DFT results

When the band of the torsion of OH bonded to Si (one mode per cell) at the reacting site after the step O-H* + Hf(MeCp)2Me(OMe) → O-Hf(MeCp)Me(OMe)* + MeCpH on SiO₂(101) (α-cristobalite, 4.9 single silanols/nm²) (1.6 nm² per periodic cell) is calculated with rev-vdW-DF2 (remark: not checked against measurements; the product may have lower forms), the integrated IR absorption intensity per cell, polarised along the surface normal is 6.3 km/mol. When the band of the rock of NH2 bonded to Si (mixed with the bend of CH bonded to two C and Ru; 2 modes per cell) at the reacting site after the step N-H* + Ru(EtCp)(dmpd) → N-Ru(EtCp)* + Hdmpd (dmpd = 2,4-dimethylpentadienyl) on β-Si3N4(0001) with 6.0 NH2 and 6.0 NH per nm² (1.5 nm² cell) is calculated with PBEsol (remark: not checked against measurements; the product may have lower forms), the integrated IR absorption intensity per cell, polarised along the surface normal is 30 km/mol. We ran PBEsol on the band of the Hf-O stretch of O bonded to Hf and two Zn (mixed with the symmetric Zn-O stretch of O bonded to Hf and two Zn; one mode per cell) at the reacting site before the step O-HfCl3* + H2O → O-HfCl2(OH)* + HCl (earlier: HfCl4 binds at O-H and loses Cl as HCl) on amorphous InGaZnO₄ slab bearing 6.9 OH per square nanometer of surface (1.2 nm² per periodic cell) (remark: not checked against measurements; one small patch, and a learned potential made the glass; other bonds also changed, which the equation doesn't show) and found that its integrated IR absorption intensity per cell, polarised along the surface normal is 69 km/mol. When the band of the bend of CH bonded to two C and Ir (mixed with the C-C stretch of CH bonded to two C and Ir; the 3rd highest in wavenumber of 6 such; 2 modes per cell) at the reacting site after the step RuCp2 → Ru(C5H5)* + C5H5* on Ir(111) + 1/4 ML O (fcc hollows, 2×2) (1.0 nm² per periodic cell) is calculated with r2SCAN+rVV10 (remark: not checked against measurements; the product may have lower forms), the integrated IR absorption intensity per cell, polarised along the surface normal is 0.0 km/mol. When the band of the Hf-N stretch of N bonded to two C and Hf (mixed with the rock of CH3 bonded to C; 2 modes per cell) at the reacting site after the step Hf(NEtMe)4 → Hf(NEtMe)3* + NEtMe* on clean Si(100)-p(2×2) with buckled dimers (1.2 nm² per periodic cell) is calculated with r2SCAN+rVV10 (remark: not checked against measurements; the product may have lower forms), the integrated IR absorption intensity per cell, polarised along the surface normal is 5.4 km/mol. We ran PBEsol on the band of the rock of CH3 bonded to Si (mixed with the antisymmetric Si-C stretch of CH3 bonded to Si; the 2nd highest in wavenumber of 4 such; one mode per cell) at the reacting site after the step SiMe3Cl → SiMe3* + Cl* on clean alpha-Al₂O₃ (0001) (1.4 nm² per periodic cell) (remark: not checked against measurements; other bonds also changed, which the equation doesn't show; the product may have lower forms; rough, from few k-points) and found that its IR band intensity per simulation cell (sum over both field directions parallel to the surface) is 70 km/mol. When the band of the symmetric C-H stretch of CH3 bonded to C (3 modes per cell) at the reacting site after the step Ge-H* + Hf(NEtMe)4 → Ge-Hf(NEtMe)3* + HNEtMe on H-passivated Ge(100)-2×1 surface made up of H–Ge–Ge–H dimers (1.3 nm² per periodic cell) is calculated with r2SCAN+rVV10 (remark: not checked against measurements; the product may have lower forms), the integrated IR absorption intensity per cell, polarised along the surface normal is 50 km/mol. We ran r2SCAN+rVV10 on the band of the symmetric Hf-O stretch of OH bonded to two Hf (mixed with the bend of OH bonded to two Hf; Hf-O stretch of OH bonded to two Hf; 2 modes per cell) at the reacting site after the step O-H* + HfBr4 → O-HfBr3* + HBr on hydroxylated monoclinic HfO₂(1̄11) with terminal and bridging OH densities of 2.3 and 2.3 nm⁻² respectively (1.3 nm² per periodic cell) (remark: not checked against measurements; the product may have lower forms; less sure, as it couples to atoms that were held) and found that its integrated IR absorption intensity per cell, polarised along the surface normal is 13 km/mol. We ran r2SCAN+rVV10 on the band of the antisymmetric stretch of H bonded to B and Ru (the higher in wavenumber of 2 such; one mode per cell) at the reacting site after the step BH3 → BH2* + H* on bare Ru(0001) (1.0 nm² cell) (remark: not checked against measurements; the product may have lower forms) and found that its integrated IR absorption intensity per cell, polarised along the surface normal is 1.7 km/mol. We ran r2SCAN+rVV10 on the band of the bend of NH bonded to three Al (mixed with the Mo-O stretch of O bonded to Mo; the lower in wavenumber of 2 such; one mode per cell) at the reacting site after the step N-H* + MoO2Cl2 → N-MoO2Cl* + HCl on AlN(101̄0) fully covered with Al–NH₂ and N–H groups (one adsorbate per top-layer Al or N) (0.9 nm² per periodic cell) (remark: not checked against measurements; the product may have lower forms) and found that its integrated IR absorption intensity per cell, polarised along the surface normal is 11 km/mol. We ran PBEsol on the band of the bend of OH bonded to Hf and La (mixed with the bend of OH bonded to three La; one mode per cell) at the reacting site after the step O-HfCl3* + H2O → O-HfCl2(OH)* + HCl (earlier: HfCl4 binds at O-H and loses Cl as HCl) on hydroxylated hexagonal La₂O₃(0001) surface with 10.0 OH/nm² (1.2 nm² per periodic cell) (remark: not checked against measurements; one of several forms of this termination; the product may have lower forms; less sure, as it couples to atoms that were held) and found that its integrated IR absorption intensity per cell, polarised along the surface normal is 10 km/mol. When the band of the symmetric B-F stretch of F bonded to B (one mode per cell) at the reacting site before the step F* + BF2* → BF3 (earlier: BF3 dissociates at its bond to F) on bare Rh(111) (1.0 nm² cell) is calculated with r2SCAN+rVV10 (remark: not checked against measurements), the integrated IR absorption intensity per cell, polarised along the surface normal is 130 km/mol.